DFT results

When CH₃CHCH* → CH₃CCH* + H* on Ir(111) is calculated with RPBE//rev-vdW-DF2 (remark: not checked against measurements), the energy of reaction with all species adsorbed separately is -0.42 eV.
When the reaction AcOH → OAc* + H* (by O-H scission; AcOH = acetic acid) on Co(0001) (clean surface) (0.84 nm² supercell) is calculated with RPBE//r²SCAN+rVV10 (remark: not checked against measurements), the energy of the adsorbed products relative to the separated reactants, with surface annealing is -0.43 eV.
We ran RPBE//rev-vdW-DF2 on acac ligand transfer from adsorbed Pt(acac)2 to the Pt(111) surface leaving adsorbed Pt(acac) (acac: acetylacetonate) (remark: this method puts whole depositions too far uphill) and found that its energy of reaction with all species adsorbed separately is -0.31 eV.
When the reaction CH3C(CH)CH3* → CH3C(CH)CH2* + H* on Cu(111) is calculated with optB88-vdW//rev-vdW-DF2 (remark: not checked against measurements), the energy of reaction with all species adsorbed separately is 0.47 eV.
When the reaction AlH(N(CH3)2)* → Al(N(CH3)2)* + H* on Al/Co-terminated CoAl(110) is calculated with r²SCAN+rVV10//rev-vdW-DF2 (remark: this method puts whole depositions too far uphill; the slab's lower magnetic state isn't used), the energy of reaction with all species adsorbed separately is -0.10 eV.
When the reaction Hf(OtBu)4 → Hf(OtBu)3* + OtBu* (Hf(OtBu)4 = tetrakis(tert-butoxo)hafnium) on W(110) (clean surface) (1.48 nm² supercell) is calculated with rev-vdW-DF2//r²SCAN+rVV10 (remark: not checked against measurements), the energy of the adsorbed products relative to the separated reactants, with surface annealing is -3.01 eV.
When the elementary step Al(CH₃)₂Cl* + RhCl(PF₃)₂* → Al(CH₃)₂Cl₂* + Rh(PF₃)₂* on Al/Rh-terminated RhAl(110) is calculated with optB88-vdW//rev-vdW-DF2 (remark: this method puts whole depositions too far uphill), the energy of reaction with all species adsorbed separately is -0.56 eV.
We ran r²SCAN+rVV10//rev-vdW-DF2 on CH₂CHCH₂* → CH₂CCH₂* + H* on Mo(321) (remark: not checked against measurements) and found that its energy of reaction with all species adsorbed separately is -0.19 eV.
We ran HSE06-D3(BJ)//r²SCAN+rVV10 on the reaction Si-H* + TiBr4 → Si-TiBr3* + HBr on Si(100)-(2×1), with one H on each dimer atom (1.18 nm² cell) (remark: not checked against measurements) and found that its E(adsorbed products) − E(separated reactants) is 0.47 eV, its reaction energy to the fully separated products, referenced to the separated reactants is 0.74 eV and its desorption energy E_des of the gas-phase product is 0.27 eV.
When the reaction O-[C2H6ClSi]* + MoO2Cl2 → O-MoOCl2(O[C2H6ClSi])* at a full inhibitor layer of dichlorodimethylsilane (bound by SiMe2Cl2 + H* → SiC2H6Cl* + HCl; 2.8 per nm²), less one molecule per cell, on amorphous SiO2 with 4.1 OH per nm² (1.45 nm² cell) is calculated with rev-vdW-DF2//r²SCAN+rVV10 (remark: not checked against measurements; one patch of a glass that a learned potential made; the slab has a lower form), the E(adsorbed products) − E(separated reactants) is -0.33 eV.
When the reaction Ru(CH2C(CH)CH2)(CO)3* → Ru(CO)3* + CH2C(CH)CH2* on Ru(0001) is calculated with rev-vdW-DF2 (remark: this method puts whole depositions too far uphill; a ligand is bound by another atom than usual), the energy of reaction with all species adsorbed separately is -0.03 eV.
We ran RPBE//rev-vdW-DF2 on the surface reaction CHNH(a) → CNH(a) + H(a) on the Si termination of hexagonal MoSi₂(101̄1) (remark: not checked against measurements) and found that its energy of reaction with all species adsorbed separately is 0.50 eV.
When the reaction MoO(HCl)NCl2* → MoONCl2* + HCl* on Mo/N-terminated β-Mo2N(001) is calculated with optB88-vdW//rev-vdW-DF2 (remark: this method puts whole depositions too far uphill), the energy of reaction with all species adsorbed separately is -0.27 eV.
We ran RPBE//rev-vdW-DF2 on acetylacetonate release SiH₃OC(CH₃)(CHC(CH₃)(O))* → acac* + SiH₃* on mixed Ni/Si-terminated NiSi(111) (acac: acetylacetonate) (remark: not checked against measurements; a lower, chelated state may have been missed) and found that its energy of reaction with all species adsorbed separately is -1.02 eV.
When the reaction [C4H8O]H* + Hf(NMe2)4 → [C4H8O]Hf(NMe2)3* + HNMe2 (Hf(NMe2)4 = tetrakis(dimethylamido)hafnium) at a full inhibitor layer of butanal (bound by butanal + H* → C4H9O*; 3.0 per nm²), less one molecule per cell, on hydroxylated m-ZrO₂(1̄11) with 4.5 bridging OH/nm² (1.33 nm² supercell) is calculated with r²SCAN+rVV10 (remark: not checked against measurements; the separated products may be too high), the reaction energy to the fully separated products, referenced to the separated reactants is -1.17 eV.
When the etch step (*Ge)2(*GeH)SiH + H(g) → (*Ge)2SiH2 + *GeH• (H• breaking the Si-Ge dimer bond, from the Si side) on Si0.5Ge0.5(100)-(2×1), with one H on each dimer atom (at a site where one Si atom starts bonded to H at 1.49, Ge at 2.38, Ge at 2.39, Ge at 2.44 Å, 1.22 nm² cell) is calculated with rev-vdW-DF2//r²SCAN+rVV10 (remark: not checked against measurements; one random arrangement of the alloy), the energy of the product relative to the separated reactants is -1.53 eV.
We ran RPBE//rev-vdW-DF2 on the decomposition of chemisorbed or physisorbed CO₂ to surface-bound CO and O on Al/Ni-terminated NiAl(110) (remark: not checked against measurements) and found that its energy of reaction with all species adsorbed separately is -0.76 eV.
We ran optB88-vdW//r²SCAN+rVV10 on the reaction O-H* + RuO4 → O-RuO3(OH)* on (0001) facet of wurtzite-type ZnO bearing 5.6 bridging hydroxyl (OH) groups per square nanometer (1.08 nm² supercell) (remark: not checked against measurements; other bonds change too; the polar slab has an unscreened field) and found that its energy of the adsorbed products relative to the separated reactants, with surface annealing is -0.97 eV.
When the reaction O-H* + HfCp(NMe2)3 → O-Hf(C5H5)(NMe2)2* + HNMe2 (HfCp(NMe2)3 = (cyclopentadienyl)tris(dimethylamido)hafnium) at a full inhibitor layer of methanethiol (bound by MeSH + OH* → CH3S* + H2O; 3.3 per nm²), less one molecule per cell, on amorphous HfO2 with 6.7 OH per nm² (1.19 nm² cell) is calculated with ωB97M-V//r²SCAN+rVV10 (remark: not checked against measurements; a spectator ligand has slipped on or left its metal; one patch of a glass that a learned potential made), the E(adsorbed products) − E(separated reactants) is -1.55 eV.
We ran optB88-vdW//rev-vdW-DF2 on SiHCH₃* → SiCH₃* + H* on Ni(111) (remark: not checked against measurements) and found that its energy of reaction with all species adsorbed separately is -0.35 eV.
We ran rev-vdW-DF2 on the reaction Rh(hfac)(CO)2* → Rh(hfac)(CO)* + CO* on Rh(211) (hfac: hexafluoroacetylacetonate) (remark: this method puts whole depositions too far uphill) and found that its energy of reaction with all species adsorbed separately is -0.49 eV.
We ran rev-vdW-DF2 on the dissociation of SiH₂* into SiH* and H* on the Si-terminated TiSi(210) surface (lattice parameters b < c < a) (remark: not checked against measurements) and found that its energy of reaction with all species adsorbed separately is 0.24 eV.
We ran RPBE//rev-vdW-DF2 on the reaction SiH3N(CH3)2* → SiH2N(CH3)2* + H* on Si-terminated IrSi(011) (axes b < a < c) (remark: not checked against measurements; a pose with a barely broken bond is lower) and found that its energy of reaction with all species adsorbed separately is -1.40 eV.
When the reaction SiFCH₃* → CH₃* + SiF* on Si-terminated PtSi(011) (axes b < a < c) is calculated with r²SCAN+rVV10//rev-vdW-DF2 (remark: not checked against measurements), the energy of reaction with all species adsorbed separately is -0.51 eV.